Computed values

With HSE06+SOC, we obtain for electrons in Zn3GaRhO6 (R3m) a Seebeck coefficient (1e+18 cm⁻³ doping, 600 K) of -449 μV/K, a Seebeck coefficient (1e+19 cm⁻³ doping, 600 K) of -255 μV/K and a Seebeck coefficient (1e+20 cm⁻³ doping, 600 K) of -94 μV/K.
Calculations on electrons as charge carriers in Cd4 S3 Se1 (Pmn2$_1$) with HSE06+SOC yield a Seebeck coefficient (1e+18 cm⁻³ doping, 600 K) of -350 μV/K, a Seebeck coefficient (1e+19 cm⁻³ doping, 600 K) of -167 μV/K and a Seebeck coefficient (1e+20 cm⁻³ doping, 600 K) of -51 μV/K.
With HSE06+SOC, we obtain for mobile holes (h⁺) in o-HfO$_2$ (Pca2$_1$) a Seebeck coefficient (1e+18 cm⁻³ doping, 600 K) of 762 μV/K, a Seebeck coefficient (1e+19 cm⁻³ doping, 600 K) of 564 μV/K, a Seebeck coefficient (1e+20 cm⁻³ doping, 600 K) of 369 μV/K and a Seebeck coefficient (1e+21 cm⁻³ doping, 600 K) of 194 μV/K.
Calculations on holes in GaAlN2 (P3m1) with r2SCAN+SOC yield a Seebeck coefficient (1e+18 cm⁻³ doping, 600 K) of 728 μV/K, a Seebeck coefficient (1e+19 cm⁻³ doping, 600 K) of 530 μV/K, a Seebeck coefficient (1e+20 cm⁻³ doping, 600 K) of 334 μV/K and a Seebeck coefficient (1e+21 cm⁻³ doping, 600 K) of 160 μV/K.
Calculations on mobile holes (h⁺) in Hf1 O8 S2 (Pnma) with r2SCAN+SOC (remark: The holes are so heavy that they may hop rather than move in bands, which the calculation assumes) yield a Seebeck coefficient (1e+18 cm⁻³ doping, 600 K) of 836 μV/K, a Seebeck coefficient (1e+19 cm⁻³ doping, 600 K) of 638 μV/K, a Seebeck coefficient (1e+20 cm⁻³ doping, 600 K) of 439 μV/K and a Seebeck coefficient (1e+21 cm⁻³ doping, 600 K) of 243 μV/K.
Calculations on electrons as charge carriers in K2NiF4-type Ca$_2$GeO$_4$ (I4/mmm) with r2SCAN+SOC yield a Seebeck coefficient (1e+18 cm⁻³ doping, 600 K) of -484 μV/K, a Seebeck coefficient (1e+19 cm⁻³ doping, 600 K) of -289 μV/K and a Seebeck coefficient (1e+20 cm⁻³ doping, 600 K) of -120 μV/K.
Calculations on holes in ZnPdTeO6 (P-31c) with r2SCAN+SOC yield a Seebeck coefficient (1e+18 cm⁻³ doping, 600 K) of 829 μV/K, a Seebeck coefficient (1e+19 cm⁻³ doping, 600 K) of 631 μV/K, a Seebeck coefficient (1e+20 cm⁻³ doping, 600 K) of 432 μV/K and a Seebeck coefficient (1e+21 cm⁻³ doping, 600 K) of 232 μV/K.
With HSE06+SOC, we obtain for electrons as charge carriers in Ba1 Cl1 N3 (P2$_1$/m) a Seebeck coefficient (1e+18 cm⁻³ doping, 600 K) of -588 μV/K, a Seebeck coefficient (1e+19 cm⁻³ doping, 600 K) of -391 μV/K, a Seebeck coefficient (1e+20 cm⁻³ doping, 600 K) of -201 μV/K and a Seebeck coefficient (1e+21 cm⁻³ doping, 600 K) of -55 μV/K.
With r2SCAN+SOC, we obtain for electrons in Ba3SrSi2 (Pmc21) (remark: The undoped crystal's own electrons and holes change the coefficient by 10 μV/K or more up to 10¹⁸ per cm³ at 600 K and up to 10¹⁹ at 900 K, and the second set's often at heavier doping and lower temperature too. Those values hang on the gap, and on giving electrons and holes the same relaxation time. r2SCAN usually makes a gap too narrow. HSE06 gives these bands a gap of 0.60 eV) a Seebeck coefficient (1e+18 cm⁻³ doping, 600 K) of -250 μV/K, a Seebeck coefficient (1e+19 cm⁻³ doping, 600 K) of -320 μV/K, a Seebeck coefficient (1e+20 cm⁻³ doping, 600 K) of -156 μV/K and a Seebeck coefficient (1e+21 cm⁻³ doping, 600 K) of -68 μV/K.
With HSE06+SOC, we obtain for electrons in NaAlSi3O8 (P-1) a Seebeck coefficient (1e+18 cm⁻³ doping, 600 K) of -492 μV/K, a Seebeck coefficient (1e+19 cm⁻³ doping, 600 K) of -296 μV/K and a Seebeck coefficient (1e+20 cm⁻³ doping, 600 K) of -122 μV/K.
Calculations on electrons as charge carriers in Li2 O3 Te1 (C2/c) with HSE06+SOC yield a Seebeck coefficient (1e+18 cm⁻³ doping, 600 K) of -682 μV/K, a Seebeck coefficient (1e+19 cm⁻³ doping, 600 K) of -484 μV/K, a Seebeck coefficient (1e+20 cm⁻³ doping, 600 K) of -285 μV/K and a Seebeck coefficient (1e+21 cm⁻³ doping, 600 K) of -89 μV/K.
With HSE06+SOC, we obtain for mobile holes (h⁺) in Ba2 La1 O6 Ta1 (C2/m) a Seebeck coefficient (1e+18 cm⁻³ doping, 600 K) of 828 μV/K, a Seebeck coefficient (1e+19 cm⁻³ doping, 600 K) of 629 μV/K, a Seebeck coefficient (1e+20 cm⁻³ doping, 600 K) of 431 μV/K and a Seebeck coefficient (1e+21 cm⁻³ doping, 600 K) of 235 μV/K.
With r2SCAN+SOC, we obtain for electrons as charge carriers in Al2 P4 Sr3 (C2/c) a Seebeck coefficient (1e+18 cm⁻³ doping, 600 K) of -590 μV/K, a Seebeck coefficient (1e+19 cm⁻³ doping, 600 K) of -394 μV/K, a Seebeck coefficient (1e+20 cm⁻³ doping, 600 K) of -218 μV/K and a Seebeck coefficient (1e+21 cm⁻³ doping, 600 K) of -102 μV/K.
Calculations on mobile holes (h⁺) in Ag2 Se1 (Pnma) with r2SCAN+SOC (remark: The undoped crystal's own electrons and holes change the coefficient by 10 μV/K or more up to 10¹⁹ per cm³ at 300 K, up to 10²⁰ at 600 K and up to 10²⁰ at 900 K, and the second set's often at heavier doping and lower temperature too. Those values hang on the gap, and on giving electrons and holes the same relaxation time. r2SCAN usually makes a gap too narrow. HSE06 gives these bands a gap of 0.28 eV) yield a Seebeck coefficient (1e+18 cm⁻³ doping, 600 K) of 23 μV/K, a Seebeck coefficient (1e+19 cm⁻³ doping, 600 K) of 47 μV/K, a Seebeck coefficient (1e+20 cm⁻³ doping, 600 K) of 189 μV/K and a Seebeck coefficient (1e+21 cm⁻³ doping, 600 K) of 116 μV/K.
Calculations on electrons as charge carriers in Be1 K4 P2 (R-3m) with r2SCAN+SOC yield a Seebeck coefficient (1e+18 cm⁻³ doping, 600 K) of -442 μV/K, a Seebeck coefficient (1e+19 cm⁻³ doping, 600 K) of -249 μV/K and a Seebeck coefficient (1e+20 cm⁻³ doping, 600 K) of -91 μV/K.
Calculations on mobile holes (h⁺) in Ga1 O5 Sc1 Sr2 (Ima2) with r2SCAN+SOC yield a Seebeck coefficient (1e+18 cm⁻³ doping, 600 K) of 671 μV/K, a Seebeck coefficient (1e+19 cm⁻³ doping, 600 K) of 474 μV/K, a Seebeck coefficient (1e+20 cm⁻³ doping, 600 K) of 280 μV/K and a Seebeck coefficient (1e+21 cm⁻³ doping, 600 K) of 117 μV/K.